Computed values

Crystal  Case  Theory  Remark  ¹⁷O quadrupolar coupling constant C_Q [MHz]
amorphous InGaZnO4 (cooled at 270 K/ps)  O atom (bonded to 2 In and 1 Ga; 3.14 Å from the defect) at an O vacancy (charge 0; the missing O was bonded to 2 In and 2 Zn; nearest metals Zn at 1.5 Å, Zn at 1.9 Å, In at 1.9 Å, In at 2.4 Å and Ga at 3.5 Å)  HSE06 on r2SCAN geometries  such values missed their lab check; a learned potential made the glass  4.88